Relaxed structures from a DFT study of these cases:
- an O vacancy with added F near the interface of Al2O3 on In0.5Ga0.5As(110)
- an O vacancy near the interface of Al2O3 on In0.5Ga0.5As(110)

They can include metastable forms and reference structures, such as a clean host or a free molecule. Learned potentials proposed many of the starting structures, and made any amorphous part.

A periodic cell (Al60As54FGa30H4In24O89, net moment 1 μB), relaxed in HSE06:
262
Lattice="11.849 0 0 0 12.4576 0 0.4713 -0.3127 30.4117" pbc="T T T"
As 1.611 4.11 0.172
As 1.593 8.211 0.204
As 7.352 8.259 0.163
As 1.61 12.413 0.322
As 7.813 4.152 0.439
Ga 3.058 6.169 0.499
Ga 9.069 1.916 0.627
Ga 8.9 6.462 0.652
Ga 8.932 10.036 0.7
Ga 2.71 10.274 0.836
As 7.737 12.286 0.814
Ga 2.714 2.074 0.891
H 8.547 12.3 2.096
In 0.184 4.111 2.372
In 0.241 8.203 2.445
In 6.04 8.188 2.445
In 6.087 4.147 2.479
In 0.131 12.337 2.49
As 10.457 2.011 2.634
As 4.434 2.095 2.626
As 4.411 6.146 2.583
As 10.412 6.185 2.57
As 4.388 10.229 2.621
As 10.415 10.223 2.639
In 5.815 12.375 2.669
Ga 8.952 1.98 4.638
As 1.649 4.085 4.583
As 7.612 4.069 4.611
Ga 8.985 6.151 4.628
As 1.697 8.187 4.624
As 7.579 8.204 4.585
Ga 8.943 10.277 4.643
As 1.683 12.362 4.618
Ga 3.02 2.018 4.688
Ga 3.084 6.122 4.656
Ga 3.03 10.273 4.7
As 7.549 12.363 4.658
As 10.309 1.964 6.712
In 6 4.045 6.691
In 11.9 4.047 6.661
As 4.402 6.112 6.734
As 10.311 6.123 6.717
In 5.993 8.188 6.681
In 11.899 8.199 6.657
As 4.405 10.27 6.747
As 10.309 10.281 6.699
In 11.911 12.354 6.673
As 4.384 1.982 6.755
In 5.979 12.362 6.758
Ga 2.98 1.972 8.81
Ga 8.934 1.957 8.788
As 1.607 4.041 8.777
As 7.567 4.028 8.788
Ga 2.989 6.112 8.766
Ga 8.931 6.109 8.786
As 1.618 8.187 8.753
As 7.57 8.186 8.775
Ga 2.999 10.257 8.791
Ga 8.926 10.27 8.755
As 1.632 12.339 8.768
As 7.56 12.346 8.831
In 5.944 4.011 10.848
As 4.371 6.099 10.811
In 11.856 8.176 10.819
As 4.38 10.241 10.845
As 10.262 10.257 10.821
In 11.866 12.33 10.825
As 10.264 1.947 10.881
As 4.339 1.95 10.89
In 11.863 4.018 10.867
As 10.259 6.089 10.883
In 5.969 8.167 10.856
In 5.934 12.344 10.896
Ga 8.825 10.282 12.842
Ga 8.854 1.932 12.942
As 1.648 4.02 12.927
Ga 2.997 6.096 12.85
Ga 8.825 6.059 12.928
As 1.615 8.165 12.876
Ga 3.038 10.207 12.919
As 1.678 12.288 12.865
As 7.447 -0.11 13.021
Ga 2.99 1.937 12.983
As 7.444 3.991 12.993
As 7.497 8.158 12.982
In 11.727 8.173 14.83
In 11.779 12.271 14.765
As 10.38 1.965 14.915
As 10.255 6.036 14.942
As 10.165 10.242 14.87
In 11.935 4.034 15.007
As 4.242 6.077 14.972
As 4.373 10.242 15.02
In 5.817 3.971 15.093
In 5.907 8.119 15.095
As 4.268 1.856 15.159
In 6.106 -0.131 15.337
Ga 8.23 10.341 16.433
Ga 2.502 6.312 16.714
Ga 2.696 9.844 16.765
As 7.776 3.843 16.895
Ga 8.923 5.998 17.021
As 1.518 12.131 16.959
Ga 2.68 2 17.07
As 0.994 8.144 17.11
Ga 9.358 1.859 17.15
As 7.491 7.99 17.209
As 1.336 4.14 17.339
As 7.692 0.076 17.46
H 7.079 3.817 18.232
H 3.503 9.491 18.186
O 3.533 6.663 18.279
F 10.671 9.965 18.411
O 10.584 2.651 18.453
Al 11.573 11.485 18.566
O 9.892 5.488 18.816
O 3.438 1.493 18.862
Al 11.14 4.254 18.982
O 10.567 0.255 19.096
O 5.031 4.141 19.122
Al 2.257 0.148 19.357
Al 3.864 5.393 19.43
Al 3.93 8.02 19.384
Al 7.166 8.563 19.625
O 5.318 9.142 19.587
O 8.196 9.993 19.583
O 0.974 11.184 19.748
Al 11.156 1.668 19.931
O 8.908 7.771 19.876
Al 9.867 9.248 19.872
Al 4.079 2.752 19.965
O 6.386 11.62 20.108
O 1.161 1.362 20.235
O 2.856 4.15 20.214
O 3.357 11.328 20.247
Al 9.055 6.12 20.253
O 5.99 2.366 20.422
Al 6.293 4.097 20.382
O 4.631 6.667 20.402
O 2.405 8.434 20.351
Al 5.003 10.666 20.425
O 7.402 5.47 20.518
O 0.857 5.823 20.494
Al 2.037 10.146 20.603
O 10.972 3.607 20.674
O 11.408 8.607 20.733
Al 6.422 0.737 20.775
Al 8.274 11.242 20.795
Al 0.918 7.48 20.955
O 10.037 10.679 20.978
O 8.148 0.596 21.11
O 6.816 8.037 21.396
Al 1.748 4.693 21.488
Al 5.978 6.438 21.547
O 3.595 2.16 21.624
O 10.736 1.223 21.694
Al 1.892 1.841 21.765
O 5.471 4.614 21.868
O 9.919 5.989 21.852
Al 11.267 10.003 22.038
O 5.338 0.463 22.09
Al 10.316 4.254 22.197
O 1.296 10.03 22.197
O 5.042 10.238 22.18
Al 9.09 1.472 22.25
O 7.779 10.556 22.425
O 1.201 3.262 22.487
O 8.836 3.21 22.607
Al 6.529 9.3 22.587
O 2.703 5.489 22.742
O 0.668 7.17 22.773
O 1.476 0.562 22.943
Al 4.871 2.025 22.959
Al 10.725 7.204 23.013
Al 11.535 0.463 23.068
O 5.239 6.69 23.125
Al 4.404 5.101 23.328
O 10.524 8.923 23.258
Al 4.838 11.682 23.289
O 11.15 11.293 23.378
O 9.006 0.493 23.723
O 11.22 4.439 23.695
Al 2.029 9.712 23.766
O 6.531 2.059 23.859
Al 2.044 6.672 23.935
O 2.968 8.242 23.886
O 4.341 3.467 24.005
Al 8.023 11.439 23.966
O 4.146 0.808 24.134
Al 7.691 3.387 24.096
O 6.218 8.772 24.217
O 3.241 10.985 24.161
O 6.33 11.784 24.248
Al 0.54 3.044 24.274
O 11.241 1.624 24.352
Al 4.608 7.699 24.417
Al 2.412 0.585 24.471
O 10.188 6.726 24.619
Al 10.793 10.086 24.649
O 6.966 4.807 24.653
O 2.122 2.273 24.935
O 3.707 6.069 24.915
O 0.772 9.729 24.968
O 8.936 10.35 24.989
Al 6.151 0.827 25.229
Al 9.583 1.351 25.226
O 8.897 2.991 25.346
Al 11.308 5.373 25.252
O 0.989 6.425 25.407
Al 3.752 2.824 25.534
O 12.155 3.876 25.841
Al 6.622 8.534 25.933
O 7.807 0.578 25.965
Al 3.351 11.063 26.007
O 2.109 -0.138 26.051
O 7.592 7.036 26.082
O 4.895 8.195 26.148
Al 9.343 7.051 26.154
O 5.074 1.832 26.311
Al 6.908 5.346 26.293
O 4.955 11.408 26.35
O 10.833 10.329 26.427
Al 3.856 5.645 26.646
O 3.058 4.019 26.711
O 10.278 5.678 26.76
Al 0.715 9.966 26.811
Al 9.04 10.125 26.806
O 10.166 1.482 26.873
O 2.574 9.741 26.87
O 7.204 9.838 26.956
O 5.44 5.456 27.103
Al 9.052 3.088 27.158
Al 1.386 3.699 27.228
Al 1.252 6.844 27.153
O 9.506 8.386 27.287
O 2.969 6.993 27.442
O 7.793 4.336 27.477
Al 3.81 8.596 27.528
O 12.21 8.291 27.606
Al 7.969 0.382 27.725
Al 5.805 10.738 27.717
Al 1.811 0.366 27.816
O 1 2.018 27.821
O 0.814 5.291 27.951
O 0.556 11.5 27.97
O 9.125 11.515 27.973
Al 5.009 1.226 28.06
O 6.337 -0.097 28.282
O 3.439 0.587 28.269
Al 11.144 1.899 28.256
O 8.111 2.025 28.28
O 10.457 3.545 28.334
Al 10.928 5.239 28.349
O 4.813 9.571 28.531
Al 10.715 8.27 28.624
Al 6.996 3.347 28.831
Al 10.772 11.511 28.774
O 5.483 2.593 28.983
O 10.549 6.621 29.357
O 10.73 0.741 29.5
O 10.604 9.838 29.482
H 4.6 5.862 29.759

A periodic cell (Al60As54FGa30H4In24O89, net moment 1 μB), relaxed in HSE06:
262
Lattice="11.849 0 0 0 12.4576 0 0.4713 -0.3127 30.4117" pbc="T T T"
As 1.626 4.13 0.158
As 1.605 8.235 0.195
As 7.354 8.27 0.168
As 1.616 12.441 0.321
As 7.812 4.157 0.438
Ga 3.072 6.193 0.492
Ga 9.067 1.922 0.643
Ga 8.897 6.47 0.659
Ga 8.937 10.04 0.71
Ga 2.709 10.299 0.847
As 7.737 12.292 0.817
Ga 2.731 2.098 0.89
H 8.552 12.303 2.097
In 0.198 4.129 2.364
In 0.255 8.22 2.443
In 6.096 4.164 2.49
In 6.047 8.208 2.455
In 0.143 12.358 2.498
As 10.469 2.03 2.635
As 4.443 2.114 2.629
As 4.421 6.164 2.578
As 10.423 6.201 2.564
As 10.429 10.24 2.638
As 4.393 10.251 2.624
In 5.825 12.393 2.682
Ga 8.969 2.001 4.647
As 1.661 4.104 4.578
As 7.629 4.09 4.613
Ga 9.002 6.172 4.631
As 1.711 8.205 4.622
As 7.595 8.226 4.585
Ga 8.96 10.298 4.647
As 1.695 12.381 4.627
Ga 3.032 2.038 4.694
Ga 3.098 6.14 4.654
Ga 3.043 10.293 4.709
As 7.566 12.384 4.663
As 10.33 1.986 6.717
In 6.021 4.066 6.699
In 11.919 4.07 6.666
As 4.424 6.133 6.725
As 10.33 6.146 6.715
In 6.014 8.211 6.689
In 11.92 8.221 6.663
As 10.33 10.304 6.698
In 11.932 12.377 6.696
As 4.404 2.003 6.753
As 4.425 10.293 6.751
In 6.001 12.384 6.768
As 7.585 -0.088 8.838
Ga 3.005 1.994 8.813
Ga 8.962 1.98 8.8
As 1.634 4.064 8.774
As 7.592 4.051 8.792
Ga 3.014 6.135 8.762
Ga 8.954 6.133 8.791
As 1.649 8.213 8.75
As 7.594 8.212 8.779
Ga 3.026 10.285 8.801
Ga 8.953 10.296 8.758
As 1.654 12.363 8.791
As 4.4 6.124 10.801
In 11.894 8.206 10.823
As 10.302 10.288 10.814
In 5.962 -0.086 10.91
In 11.912 -0.1 10.878
As 4.362 1.972 10.889
As 10.302 1.97 10.886
In 5.968 4.033 10.855
In 11.901 4.04 10.876
As 10.303 6.117 10.873
In 5.991 8.197 10.861
As 4.401 10.272 10.858
Ga 3.029 6.124 12.843
Ga 8.866 10.316 12.828
As 1.691 4.04 12.93
Ga 8.874 6.09 12.915
As 1.648 8.196 12.882
Ga 3.058 10.252 12.941
As 7.489 -0.082 13.025
Ga 3.03 1.948 12.996
Ga 8.899 1.957 12.953
As 7.503 4.026 12.975
As 7.544 8.187 12.967
As 1.676 12.317 12.953
In 11.746 8.199 14.829
As 10.415 1.992 14.933
As 10.297 6.05 14.936
As 10.183 10.263 14.861
In 11.807 12.283 14.928
In 11.985 4.049 15.02
As 4.29 6.115 14.952
As 4.421 10.273 15.026
As 4.38 1.92 15.125
In 5.893 4.034 15.072
In 5.944 8.155 15.069
In 6.147 -0.098 15.345
Ga 8.264 10.382 16.427
Ga 2.52 6.329 16.67
Ga 2.715 9.934 16.761
As 7.817 3.874 16.916
Ga 2.777 1.937 17.013
Ga 8.963 6.022 17.009
As 1.606 12.208 17.003
As 1.038 8.189 17.091
Ga 9.446 1.921 17.195
As 7.521 8.018 17.195
As 1.437 4.142 17.315
As 7.757 0.122 17.471
H 7.088 3.893 18.237
H 3.486 9.469 18.204
O 3.538 6.653 18.254
O 10.713 2.764 18.433
F 10.59 9.93 18.454
O 9.95 5.514 18.83
O 3.423 1.473 18.899
Al 11.275 4.365 19.018
O 10.463 0.428 19.136
O 5.003 4.113 19.118
Al 2.162 0.158 19.326
Al 11.103 11.376 19.34
Al 3.842 5.374 19.397
Al 3.899 8.007 19.352
Al 7.11 8.498 19.614
O 5.301 9.114 19.581
O 8.186 9.912 19.665
O 0.89 11.184 19.835
O 8.829 7.675 19.879
Al 9.807 9.094 19.856
Al 11.157 1.81 19.954
Al 4.039 2.739 19.974
O 6.36 11.591 20.106
O 2.83 4.149 20.219
O 3.309 11.288 20.225
O 1.126 1.379 20.264
Al 9.032 6.033 20.25
O 2.35 8.386 20.329
O 5.96 2.35 20.434
Al 6.258 4.071 20.376
O 4.6 6.649 20.389
Al 4.957 10.638 20.4
O 7.379 5.417 20.521
O 0.77 5.745 20.456
Al 2.013 10.11 20.583
O 10.955 3.608 20.699
O 11.344 8.536 20.729
Al 6.37 0.726 20.762
O 10.168 10.72 20.804
Al 8.134 11.239 20.76
Al 0.878 7.417 20.922
O 8.095 0.563 21.133
O 6.782 7.998 21.395
Al 1.715 4.658 21.49
Al 5.937 6.407 21.543
O 10.714 1.229 21.718
O 3.569 2.17 21.654
Al 1.875 1.822 21.788
O 5.433 4.593 21.862
O 9.881 5.949 21.865
Al 11.287 9.954 22.026
O 5.276 0.433 22.065
Al 10.276 4.22 22.228
O 1.285 9.968 22.189
O 5.038 10.209 22.153
Al 9.059 1.446 22.254
O 7.817 10.513 22.396
O 1.171 3.242 22.509
O 8.798 3.177 22.62
Al 6.523 9.274 22.572
O 2.669 5.471 22.729
O 0.633 7.119 22.741
O 1.454 0.538 22.963
Al 4.852 1.998 22.972
Al 10.692 7.169 23.003
Al 11.508 0.45 23.08
O 5.211 6.661 23.125
O 10.484 8.9 23.213
Al 4.372 5.075 23.321
O 11.111 11.261 23.319
Al 4.809 11.644 23.262
O 9 0.463 23.726
O 11.182 4.411 23.72
Al 2.025 9.688 23.765
O 6.495 2.002 23.869
Al 2.017 6.648 23.928
O 2.943 8.21 23.872
O 4.325 3.45 24.017
Al 8.012 11.416 23.952
O 4.133 0.768 24.146
Al 7.643 3.337 24.112
O 6.206 8.749 24.199
O 3.249 10.94 24.156
O 6.315 11.733 24.194
Al 0.515 3.025 24.297
O 11.229 1.591 24.385
Al 4.584 7.676 24.406
Al 2.392 0.593 24.484
O 10.174 6.725 24.622
Al 10.765 10.065 24.621
O 6.945 4.776 24.657
O 2.112 2.272 24.944
O 3.672 6.048 24.909
O 0.742 9.712 24.939
O 8.917 10.313 24.964
Al 9.552 1.32 25.238
Al 6.067 0.724 25.259
Al 11.287 5.36 25.264
O 8.862 2.955 25.354
O 0.962 6.418 25.401
Al 3.74 2.83 25.555
O 12.141 3.867 25.858
Al 6.606 8.521 25.916
O 2.094 -0.154 26.045
O 7.767 0.519 25.959
Al 3.365 11.077 25.999
O 7.575 7.025 26.076
O 4.874 8.194 26.127
Al 9.324 7.047 26.154
O 5.05 1.83 26.322
Al 6.889 5.332 26.291
O 4.979 11.487 26.307
O 10.816 10.338 26.392
Al 3.832 5.642 26.644
O 3.038 4.018 26.728
O 10.251 5.669 26.76
O 2.567 9.748 26.834
Al 0.698 9.972 26.787
Al 9.027 10.121 26.791
O 10.13 1.455 26.886
O 7.186 9.839 26.927
O 5.419 5.465 27.092
Al 1.229 6.844 27.147
Al 9.026 3.078 27.162
Al 1.369 3.696 27.255
O 9.495 8.389 27.277
O 2.946 6.996 27.428
O 7.771 4.33 27.482
Al 3.787 8.597 27.507
O 12.194 8.3 27.589
Al 7.961 0.372 27.723
Al 5.804 10.757 27.686
Al 1.796 0.349 27.827
O 0.984 2.003 27.822
O 0.79 5.297 27.952
O 0.538 11.486 27.962
O 9.113 11.498 27.97
Al 4.995 1.226 28.069
O 3.435 0.554 28.25
O 6.326 -0.098 28.289
Al 11.126 1.886 28.254
O 8.082 2.017 28.275
O 10.442 3.535 28.324
Al 10.904 5.234 28.351
O 4.791 9.601 28.474
Al 10.704 8.272 28.619
Al 6.979 3.341 28.843
Al 10.758 11.505 28.781
O 5.461 2.592 28.997
O 10.538 6.625 29.347
O 10.721 0.731 29.5
O 10.599 9.834 29.48
H 4.609 5.887 29.746

A periodic cell (Al60As54FGa30H4In24O89, charge -1), relaxed in HSE06:
262
Lattice="11.849 0 0 0 12.4576 0 0.4713 -0.3127 30.4117" pbc="T T T"
As 1.662 4.112 0.163
As 1.649 8.213 0.195
As 7.375 8.251 0.176
As 1.663 12.42 0.319
As 7.834 4.142 0.422
Ga 3.11 6.168 0.494
Ga 9.097 1.9 0.604
Ga 8.922 6.448 0.648
Ga 8.957 10.028 0.698
Ga 2.766 10.277 0.82
As 7.765 12.277 0.821
Ga 2.77 2.08 0.886
H 8.579 12.298 2.101
In 0.233 4.109 2.362
In 0.286 8.201 2.431
In 6.136 4.147 2.483
In 6.08 8.189 2.463
In 0.182 12.339 2.486
As 10.498 2.01 2.607
As 4.481 2.099 2.628
As 4.458 6.143 2.58
As 10.454 6.181 2.555
As 4.431 10.232 2.619
As 10.462 10.224 2.619
In 5.857 12.377 2.685
Ga 9.01 1.981 4.628
As 1.691 4.085 4.58
As 7.669 4.07 4.607
Ga 3.13 6.12 4.65
Ga 9.042 6.153 4.626
As 1.743 8.186 4.61
As 7.634 8.207 4.587
Ga 8.999 10.28 4.63
As 1.728 12.364 4.62
Ga 3.066 2.021 4.69
Ga 3.076 10.274 4.7
As 7.603 12.366 4.66
As 10.364 1.967 6.704
In 6.056 4.046 6.689
In 0.105 4.052 6.67
As 4.461 6.116 6.716
As 10.364 6.128 6.715
In 0.108 8.202 6.654
In 6.051 8.194 6.691
As 4.459 10.276 6.742
As 10.368 10.287 6.676
In 0.122 12.36 6.691
As 4.437 1.986 6.75
In 6.035 12.368 6.765
As 1.687 8.197 8.738
Ga 8.988 10.28 8.731
Ga 3.042 1.978 8.817
Ga 8.996 1.961 8.789
As 7.621 4.028 8.784
As 1.672 4.05 8.774
Ga 3.054 6.12 8.754
Ga 8.982 6.11 8.792
As 7.626 8.196 8.782
Ga 3.066 10.271 8.799
As 1.692 12.349 8.785
As 7.615 12.35 8.834
As 4.444 6.111 10.787
In 11.909 8.17 10.795
As 10.349 10.273 10.765
In 5.999 -0.099 10.919
In 11.948 -0.105 10.873
As 4.393 1.954 10.897
As 10.337 1.962 10.871
In 6.001 4.013 10.854
In 11.947 4.023 10.885
As 10.322 6.088 10.876
In 6.024 8.191 10.874
As 4.424 10.261 10.863
Ga 3.081 6.093 12.832
As 1.657 8.134 12.844
Ga 8.924 10.32 12.776
Ga 8.936 1.979 12.947
As 1.75 4.014 12.929
Ga 8.892 6.1 12.929
Ga 3.019 10.205 12.916
As 7.548 -0.076 13.016
Ga 3.091 1.907 13.036
As 7.529 4.032 12.974
As 7.571 8.202 12.981
As 1.688 12.303 12.956
In 11.771 8.176 14.801
As 10.24 10.244 14.794
As 10.474 2.039 14.906
As 4.335 6.08 14.944
In 11.812 12.294 14.943
In 12.042 4.095 15.016
As 10.293 6.051 14.963
As 4.319 10.169 15.007
As 4.485 1.815 15.146
In 5.925 3.977 15.075
In 5.969 8.135 15.108
In 6.186 12.087 15.322
Ga 8.168 10.302 16.162
Ga 2.553 6.351 16.648
Ga 2.641 9.937 16.769
As 7.853 3.934 16.936
Ga 2.833 1.974 16.993
As 1.641 12.261 16.971
Ga 8.979 6.084 17.076
As 1.004 8.162 17.092
As 8.102 0.211 17.224
Ga 9.59 2.127 17.205
As 1.483 4.18 17.312
As 7.534 8.052 17.257
O 3.55 6.722 18.237
H 3.429 9.508 18.229
H 7.149 3.845 18.272
O 10.822 2.864 18.476
F 10.558 9.944 18.532
O 3.422 1.523 18.89
O 9.958 5.603 18.9
O 10.487 0.436 19.148
O 4.986 4.179 19.1
Al 11.338 4.497 19.145
Al 2.184 0.178 19.312
Al 3.821 5.436 19.384
Al 3.881 8.079 19.353
Al 11.16 11.387 19.384
Al 7.891 11.847 19.447
O 5.285 9.217 19.589
Al 7.097 8.65 19.679
O 8.127 10.14 19.715
O 0.977 11.19 19.723
O 6.086 11.902 19.755
Al 11.181 1.838 19.961
Al 4.018 2.797 19.969
O 8.773 7.838 19.955
Al 9.74 9.273 20.023
O 2.818 4.2 20.22
O 1.131 1.382 20.266
Al 8.988 6.168 20.274
O 2.292 8.405 20.331
O 3.295 11.346 20.287
Al 6.231 4.151 20.37
O 0.71 5.722 20.422
O 4.54 6.715 20.398
Al 4.951 10.749 20.405
O 5.882 2.441 20.486
O 7.346 5.5 20.506
Al 2.014 10.142 20.607
O 10.979 3.623 20.744
Al 6.276 0.817 20.802
O 8.023 0.66 20.854
Al 0.828 7.41 20.929
O 11.228 8.43 20.898
O 10.404 10.736 20.858
O 6.708 8.042 21.4
Al 1.689 4.657 21.499
Al 5.879 6.472 21.547
O 3.549 2.181 21.641
O 10.685 1.22 21.685
Al 1.866 1.809 21.798
O 5.399 4.66 21.851
O 9.833 5.97 21.873
O 5.273 0.439 22.108
Al 8.993 1.38 22.115
Al 11.289 9.955 22.145
O 5.077 10.293 22.143
Al 10.219 4.231 22.222
O 1.277 9.994 22.212
O 8.761 3.148 22.545
O 1.178 3.237 22.517
O 7.869 10.354 22.549
Al 6.535 9.303 22.612
O 2.648 5.482 22.721
O 0.628 7.08 22.745
O 1.423 0.535 22.963
Al 4.806 2.023 22.968
Al 10.678 7.215 22.972
Al 11.466 0.458 23.062
O 5.169 6.688 23.143
Al 4.348 5.098 23.317
Al 4.823 11.659 23.323
O 10.533 8.92 23.367
O 11.123 11.287 23.422
O 8.926 0.485 23.646
O 11.15 4.393 23.7
O 6.476 2.062 23.828
Al 2.001 9.705 23.794
Al 1.998 6.646 23.937
O 2.906 8.222 23.907
Al 8.017 11.369 23.906
Al 7.664 3.367 24.043
O 4.293 3.467 24.009
O 4.09 0.8 24.138
O 6.102 8.77 24.238
O 3.231 10.951 24.173
Al 0.483 3.016 24.28
O 6.325 11.795 24.256
O 11.193 1.596 24.361
Al 4.55 7.691 24.438
Al 2.364 0.569 24.489
O 6.956 4.793 24.611
O 10.142 6.696 24.585
Al 10.771 10.119 24.731
O 3.635 6.048 24.914
O 2.077 2.253 24.955
O 0.757 9.762 25.012
O 8.957 10.434 25.072
Al 6.169 0.848 25.203
Al 9.512 1.323 25.18
Al 11.261 5.358 25.231
O 8.864 2.982 25.305
O 0.938 6.413 25.404
Al 3.719 2.8 25.534
O 12.119 3.867 25.835
Al 6.565 8.514 25.936
O 7.796 0.621 25.963
Al 3.323 11.028 26.019
O 2.092 -0.164 26.066
O 7.552 7.02 26.057
Al 9.304 7.035 26.117
O 4.851 8.139 26.19
O 5.066 1.817 26.294
Al 6.883 5.32 26.252
O 4.927 11.336 26.359
O 10.827 10.314 26.527
Al 3.823 5.622 26.64
O 3.029 3.994 26.714
O 10.241 5.669 26.741
O 10.126 1.461 26.836
Al 9 10.106 26.843
O 2.558 9.711 26.905
Al 0.715 9.945 26.86
O 7.171 9.799 26.974
Al 9.023 3.064 27.119
O 5.413 5.404 27.061
Al 1.222 6.811 27.15
Al 1.355 3.678 27.214
O 9.474 8.355 27.268
O 7.771 4.319 27.447
O 2.936 6.955 27.458
O 12.193 8.259 27.619
Al 3.783 8.563 27.573
Al 7.949 0.382 27.717
Al 5.78 10.71 27.733
Al 1.804 0.36 27.83
O 0.972 2.001 27.813
O 0.78 5.262 27.948
Al 5.006 1.225 28.045
O 0.572 11.485 28.003
O 9.078 11.504 27.992
Al 11.109 1.874 28.213
O 6.316 -0.109 28.265
O 3.433 0.603 28.258
O 8.101 2.019 28.28
O 10.429 3.522 28.299
Al 10.89 5.215 28.324
Al 10.683 8.244 28.603
O 4.794 9.547 28.569
Al 10.754 11.482 28.729
Al 6.993 3.346 28.82
O 5.481 2.588 28.976
O 10.531 6.597 29.342
O 10.718 0.717 29.465
O 10.586 9.815 29.46
H 4.655 5.864 29.755
